First-principles data

DFT (r2SCAN) gives Sb substituting for Ti in KLaTi2O6 (space group P4/mmm) (1 in 8) (remark: doubtful: the moment doesn't fit the electron count, so bands are partly filled on this k-mesh) a total magnetic moment per cell of 0.521 Bohr magnetons and a largest local magnetic moment (spin contribution) of 0.118 Bohr magnetons.

DFT (r2SCAN) predicts that a Sn(Al) center (site 2 of 2) in Ga4Al4PAs7 (space group #146) (1-in-8 replacement) has a total magnetic moment per cell of 0.926 Bohr magnetons and a largest local magnetic moment (spin contribution) of 0.092 Bohr magnetons.

DFT (r2SCAN) predicts that a F(O) center in LaOH (space group #216) (1-in-8 replacement) (remark: doubtful) has a total magnetic moment per cell of 0.354 Bohr magnetons and a largest local magnetic moment (spin contribution) of 0.013 Bohr magnetons.

DFT-LDA gives a neutral As vacancy (site 2 of 5) in InAl5As5Sb (space group Cm) (36-atom cell) (remark: doubtful) a total magnetic moment per cell of 0.188 Bohr magnetons and a largest local magnetic moment (spin contribution) of 0.009 Bohr magnetons.

DFT (r2SCAN) predicts that a N(O) center (4-fold site) in LiScSi2O6 pyroxene (space group #15) (1-in-24 replacement) has a total magnetic moment per cell of 1 Bohr magnetons and a largest local magnetic moment (spin contribution) of 0.597 Bohr magnetons.

BEEF-vdW gives a Cr(Ag) center in silver aluminium sulfide (space group #156) (1-in-9 replacement) a total magnetic moment per cell of 5 Bohr magnetons and a largest local magnetic moment (spin contribution) of 4.030 Bohr magnetons.

DFT (PBEsol) predicts that P substituting for As in CuCo2As2O8 (space group P-1) (1 in 8) has a total magnetic moment per cell of 28 Bohr magnetons and a largest local magnetic moment (spin contribution) of 2.601 Bohr magnetons.

DFT (r2SCAN) gives a Ta(Sn) center in CaLa2SnO6 (space group #148) (1-in-4 replacement) a total magnetic moment per cell of 0.999 Bohr magnetons and a largest local magnetic moment (spin contribution) of 0.503 Bohr magnetons.

DFT (PBEsol) gives a neutral Sb vacancy in B4PAsSb2 (space group I-42m) (32-atom cell) a total magnetic moment per cell of 0.999 Bohr magnetons and a largest local magnetic moment (spin contribution) of 0.090 Bohr magnetons.

DFT (PBEsol) predicts that a S(Sb) center (8-fold site) in RbSb (space group #14) (1-in-16 replacement) has a total magnetic moment per cell of 1 Bohr magnetons and a largest local magnetic moment (spin contribution) of 0.219 Bohr magnetons.

DFT (r2SCAN) gives a neutral H(i) center in KAgZrF6 (space group #149) (27-atom supercell) a total magnetic moment per cell of 1 Bohr magnetons and a largest local magnetic moment (spin contribution) of 0.169 Bohr magnetons.

DFT (PBEsol) predicts that a neutral V(P) center (site 1 of 2) in Al3PAsSb (space group #1) (48-atom supercell) (remark: doubtful) has a total magnetic moment per cell of 0.495 Bohr magnetons and a largest local magnetic moment (spin contribution) of 0.059 Bohr magnetons.

DFT (r2SCAN) predicts that Ir substituting for Cu in stannite Cu2ZnGeSe4 (space group I-42m) (1 in 8) (remark: doubtful: the moment doesn't fit the electron count, so bands are partly filled on this k-mesh) has a total magnetic moment per cell of 1.036 Bohr magnetons and a largest local magnetic moment (spin contribution) of 0.579 Bohr magnetons.

PBEsol+SOC predicts that Ni substituting for Al in delafossite AgAlO2 (space group R-3m) (25% Ni) has a total magnetic moment per cell of 1 Bohr magnetons, a largest local magnetic moment (spin contribution) of 0.762 Bohr magnetons and a largest single-atom μ_orb (magnitude) of 0.053 Bohr magnetons.

r²SCAN+rVV10 gives a Sn(Ga) center in Na3GaI4 (space group #139) (1-in-4 replacement) (remark: doubtful) a total magnetic moment per cell of 0.333 Bohr magnetons and a largest local magnetic moment (spin contribution) of 0.156 Bohr magnetons.

optB86b-vdW gives N substituting for O (site 1 of 3) in SrAl2O4 (space group Ama2) (12.5% N) a total magnetic moment per cell of 1 Bohr magnetons and a largest local magnetic moment (spin contribution) of 0.500 Bohr magnetons.